Crystal & Symmetry & System & Functional & Remark & Result \\
\hline
Lu3Li3Se5S & #8 & - & GGA-PBEsol & - & mean high-frequency relative permittivity 7.095; orientationally averaged refractive index in the long-wavelength limit 2.664 \\
L12 Rh3Nb & - & - & PET-OMat-S (machine-learned potential) & - & heat of formation -0.51 eV atom⁻¹ \\
LaNaCs2Br5Cl & #107 & - & SevenNet-l3i5+D3(BJ) (machine-learned potential) & doubtful: the cell and its end members may not have kept one structure & mixing enthalpy with respect to I4/mmm Cs2NaLaCl6 and I4/mmm Cs2NaLaBr6 0.181 meV per atom \\
RbH2OF & Pnma & (010) surface, 8.3 Å film & BLYP & - & calculated band gap 4.95 eV \\
strontium manganese nickel germanide (SrMnNiGe2) & #119 & neutral Sr_i defect, 25-atom host supercell, chemical potentials taken from the elemental phases & r²SCAN & - & E_form 4.29 eV \\
Sc2ZnAl & P4/mmm & - & mBEEF & - & DOS within ~0.2 eV of EF 0.556 states/eV per atom; Fermi velocity averaged over the Fermi surface 3.860 10⁵ m/s \\
Mo4BSi & #124 & (110) surface plane, 8.1 Å thick film & PET-OMat-S (machine-learned potential) & - & surface formation energy 2.69 J m-2 \\
Ti2Hf3C2N3 & #44 & (010) surface plane, 4.5 Å thick film & LDA & doubtful: it includes the strain energy of another functional's geometry & surface formation energy 2.15 J m-2 \\
TeSO4 & #9 & - & HSE & - & length of lattice vector a 7.833 Å; b 12.44 Å; c 4.517 Å \\
Sn2Al2GaRhSc3 & #38 & (010) surface plane, 6.0 Å thick film & r2SCAN+rVV10 & - & workfunction 4.01 eV \\
Al2PAs & - & film with its surfaces parallel to the (110) planes, thickness of about 8 Å, with substitution of the outermost As by Sb & HISS+SOC & - & calculated minimum direct energy gap 2.261 eV \\
Cr-Al compound CrAl & #129 & neutral V_Al defect, calculated in a cell of 32 atoms & HSE & - & DOS within ~0.4 eV of EF 0.366 states/eV per atom \\
Al2SnSi3O11 & P1 & - & r2SCAN+D3(BJ) & doubtful & harmonic average of the effective mass of holes over crystal directions 3.769 m_e \\
Sc2AlSi2 & P4/mbm & Ge substituting for Al, 1 in 6 & GGA-PBEsol & - & energy of substitution 0.73 eV \\
β-Ti3Au & Pm-3n & Pb substituting for Ti, 1 in 24 & HSE12 & - & DOS within ~0.4 eV of EF 0.567 states/eV per atom \\
niobium tungsten boride (Nb2WB6) & #166 & - & PET-OMAD-S (machine-learned potential) & - & polycrystalline shear wave velocity 4.414 km/s; Debye temperature ΘD from the average sound velocity 701.2 K \\
KNaSn2Cl6 & R3 & - & GGA-PBEsol & - & length of lattice vector a 7.467 Å; c 18.69 Å \\
gamma-MoC & - & Si_C defect, 1-in-18 replacement & BLYP & - & DOS within ~0.4 eV of EF 0.266 states/eV per atom \\
ZrHfS2Se2 & #11 & 2D sheet, 1 monolayer & rVV10 & - & EA 5.24 eV \\
AlGa3SbAs3 & #38 & - & r²SCAN & - & atomic volume 24.4 Å^3/atom \\
Pb8Se3S3Te2 & #22 & - & HSEsol & doubtful: it includes the strain energy of another functional's geometry & mixing enthalpy with respect to Fmmm Pb4Se3Te and Fmmm Pb4S3Te 13.58 meV per atom \\
sodium cadmium tin chloride (Na2CdSnCl6) & #146 & neutral Cd_Na defect (site 2 of 2), calculated in a cell of 30 atoms & r²SCAN & - & calculated largest energy gap near the Fermi level 1.870 eV; calculated E_gap (HOMO-LUMO) 0.698 eV \\
Al3InN2As2 & #156 & (11-20) surface plane, 9.1 Å thick film & LDA & - & IP 5.00 eV \\
Ti2TaP & Cmcm & - & r²SCAN & - & atomic volume 15.4 Å^3/atom \\
Y-Ni-Ga compound YNi3Ga2 & #191 & Ca_Y defect (6-fold site), 1-in-6 replacement & r²SCAN & - & energy of substitution 0.47 eV \\
Ru2SrSiP & #107 & (100) surface plane, 6.2 Å thick film & HSE & - & DOS within ~0.2 eV of EF 0.356 states/eV per atom \\
A15 Nb3Al & Pm-3n & Lu substituting for Nb, 16.7% Lu & r²SCAN & - & average of the 14 shortest interatomic distances from the doping site 3.095 Å; change in average atomic volume 5.936 % \\
Sr-Mg-Ag compound SrMgAg & #129 & (100) surface plane, 11.3 Å thick film & rev-vdW-DF2 & - & calculated band gap 0.00 eV \\
scandium cobalt carbide (ScCoC2) & #129 & (100) surface plane, 15.0 Å thick film & HISS & - & workfunction 3.69 eV \\
AcFI2 & - & Te_I defect in a sheet, 1-in-18 replacement & HISS & - & IP 6.93 eV \\
TiCdTlCsO4 & #82 & - & BEEF-vdW & - & threshold energy for strong absorption (10 per micrometer) 3.273 eV; optical reflectivity at a wavelength of 589 nm 14.59 %; index of refraction n for 589 nm light 2.236; extinction coefficient κ (λ = 589 nm) 0.000; index of refraction n for 193 nm light 1.794; extinction coefficient κ (λ = 193 nm) 1.439 \\
ZnPrSbO & #129 & neutral V_O defect, calculated in a cell of 32 atoms & GGA-PBEsol & - & total magnetic moment per cell 17.93 Bohr magnetons \\